Computed values

ScAt3 (C2/m, No. 12) by r²SCAN+rVV10 -> formation energy -1.15 eV/atom
AuBe (P213), (110) surface, ending in Be over AuBe by r²SCAN -> tensile surface stress averaged over directions 0.1 N/m
half-Heusler DyPdBi, C_{Bi}, in the growth that favours it most by r²SCAN with HSE06 band edges -> formation energy with Fermi level in mid gap 4.32 eV
InOBr (Pmmn) by r²SCAN+rVV10 -> computed layer band gap 3.05 eV, computed layer least direct gap 3.12 eV
(001)-oriented Ga4TiO8 surface (C2/m, No. 12), outermost layer O, subsurface Ga, from the bulk band edges by HSE -> ionization potential 9.38 eV
NiCo2S4 (Fd-3m), (111) surface, ending in Co over Ni and, on the other side, ending in Ni over 3 S by r²SCAN -> mean surface energy 1.18 J/m², mean tensile surface stress averaged over directions 0.0 N/m
In0.375Ga0.625Se (P63/mmc, No. 194), configurationally random alloy by r²SCAN+rVV10 -> mean nearest neighbour distances (In–In) 2.74 Å, mean nearest neighbour distances (In–Ga) 2.60 Å, mean nearest neighbour distances (In–Se) 2.63 Å, mean nearest neighbour distances (Ga–Ga) 2.46 Å, mean nearest neighbour distances (Ga–Se) 2.47 Å
GdAl2Si2 (P-3m1), (10-11) surface, ending in Al over Si by r²SCAN -> surface energy 0.85 J/m2
Sr2Au3Ga4Si (P-4m2), (001) surface, ending in half a plane of Au over Sr and, on the other side, ending in half a plane of Au over 2 Ga by r²SCAN -> mean surface energy 1.00 J/m², mean tensile surface stress averaged over directions 0.4 N/m
(100)-oriented InGa2Cl7 surface (Pna21, No. 33), outermost layer Cl, subsurface Cl, Cl and InGa, from the bulk band edges by HSE -> ionization potential 7.29 eV
(010)-oriented SiO2 surface (Cc, No. 9), outermost layer O, subsurface Si by r²SCAN -> outer atoms move out from slab middle (O) -0.20 Å
LuYO2(O2) (Cm), Cl on O's site, site 2a at 0.59 0 0.78 by r²SCAN with HSE06 band edges -> transition level above valence band (+1/0) 2.24 eV, transition level below conduction band (+1/0) 3.61 eV, transition level above valence band (0/-1) 2.65 eV, transition level below conduction band (0/-1) 3.20 eV
(20-1)-oriented Sc2WMn3 surface (C2/m, No. 12), outermost layer a half layer of W, subsurface Sc by r²SCAN -> outer atoms move out from slab middle (W) -0.41 Å
Na2PbI4 (Cmmm, No. 65), Li_{Pb}, in the growth that favours it most by r²SCAN+rVV10 with HSE06 band edges (remark: further charges may be stable) -> formation energy with Fermi level at valence band top (charge 0) 1.58 eV, formation energy with Fermi level at valence band top (charge -1) 2.28 eV
wurtzite GaN, interstitial phosphorus diffusion, +3 charge state by HSE -> migration barrier (within the (0 0 1) plane) 1.23 eV
(101)-oriented HfRhCu2 surface (I4/mmm, No. 139), outermost layer a half layer of Hf, subsurface Cu by r²SCAN -> tensile surface stress averaged over directions 1.8 N/m